First-principles data

yttrium iridium oxide (Y2IrO6) (No. 14), (100) surface plane
functional: r²SCAN
γ_surf: 0.9 J/m2

Ag2Ga2Te3Se (C2)
functional: r2SCAN+rVV10
bulk modulus K: 52 GPa

intermetallic Pa3Al (No. 139)
functional: r²SCAN
mass per unit volume: 13.14 g/cc
decomposition energy (negative if stable): 32 meV atom⁻¹
cohesive energy (E_coh): 5.81 eV atom⁻¹
DOS at the Fermi level: 1.59 per eV per atom

titanium tin oxide (Ti4SnO10) (No. 2)
functional: r²SCAN
calculated smallest valence-to-conduction band separation at the same k-point: 2.29 eV

bismuth zirconium oxide (BiZrO4) (No. 13)
functional: r²SCAN
V/N: 14 Å3/atom

scandium selenide (Sc3Se) (No. 63)
functional: r²SCAN
ΔHf: -0.9 eV atom⁻¹

Cd2SnSiAs4 (No. 82), temperature: 300, mass of: As, mass: 112.4
functional: Boltzmann equation in r2SCAN, with As's mass set to 112.4
relative coherence contribution to the lattice thermal conductivity at room temperature (BTE, r2SCAN, one element's mass changed): 1.23 %
four-phonon scattering fraction for heat-carrying modes at room temperature from the Boltzmann transport equation with r2SCAN and an altered atomic mass for one element: 14.2 %
mean free path above which phonons carry half of the heat at room temperature (Boltzmann transport equation, r²SCAN, altered mass for one element): 178.5 nm
κL along a at room temperature (BTE, r2SCAN, one element's mass modified): 6.24 W/m-K
b-direction κph at room temperature from the Peierls–Boltzmann equation at the r²SCAN level, with one element assigned a different atomic mass: 6.24 W/m-K
phonon thermal conductivity in the c direction at room temperature from the BTE with r2SCAN force constants and one element assigned a different mass: 5.49 W/m-K

yttrium magnesium telluride (Y5MgTe4) (No. 87), (310) surface plane
functional: r2SCAN+rVV10
E_vac − EF: 3.2 eV

zircon (ZrSiO4), (110) surface plane
functional: r2SCAN+rVV10
γ_surf: 1.6 J/m2

magnesium cadmium oxide (Mg3CdO4) (No. 31)
functional: Boltzmann equation in the hybrid HSE06
κC/(κP + κC) at room temperature (phonon BTE, HSE06): 1.36 %
anisotropy factor κ_lat(max)/κ_lat(min) at room temperature from the BTE with the HSE06 hybrid functional: 1.26
lattice thermal conductivity along the least conductive direction at room temperature (BTE, HSE06): 20.47 W/m-K
HSE06 mean relative line width of the phonon modes at room temperature from the Peierls-Boltzmann equation: 0.71 %
Tr(κph)/3 at room temperature at the HSE06 level: 22.7 W/m-K

scandium cobalt silicide (Sc3CoSi2) (No. 62), (001) surface plane
functional: r²SCAN
γ_surf: 1.4 J/m2

alumotantite (AlTaO4)
functional: HSE06
calculated smallest valence-to-conduction band separation at the same k-point: 5.03 eV
calculated band gap including spin-orbit coupling: 4.98 eV

barium magnesium telluride (BaMgTe2) (No. 62)
functional: r2SCAN+rVV10
ΔHf: -1.5 eV atom⁻¹

tetragonal Y2Ge2O7
functional: r²SCAN
mass per unit volume: 5.01 g/cc
decomposition energy (negative if stable): 8 meV atom⁻¹
cohesive energy (E_coh): 6.11 eV atom⁻¹

Sr3LaFe2Ta2O12 (No. 1)
functional: r²SCAN
mass per unit volume: 6.99 g/cc
decomposition energy (negative if stable): 9 meV atom⁻¹
cohesive energy (E_coh): 6.43 eV atom⁻¹

AlV3O9 (C2/c), window: 700 1400
functional: r²SCAN
phonon frequency ω of the strongest Raman-active mode with 700 < ω < 1400 cm⁻¹: 1018 cm^-1
Raman efficiency of the most intense line between 700 and 1400 cm⁻¹: 627.2 10⁻⁹ per cm and steradian
total Raman dS/dΩ (non-LO modes, 700–1400 cm⁻¹): 749.3 10⁻⁹ per cm and steradian
peak area of the strongest Raman mode in the 700–1400 cm⁻¹ region normalized to the area of the entire spectrum: 45 %
maximum zone-center phonon frequency without the nonanalytic correction: 1053 cm^-1